Sr4PtO6 (R-3c) by G0W0@r2SCAN (with r2SCAN's spin-orbit coupling added) -> calculated lowest direct G₀W₀ quasiparticle gap including SOC 4.41 eV, calculated direct QP gap minus fundamental QP gap (G_0W_0, SOC included) 0.00 eV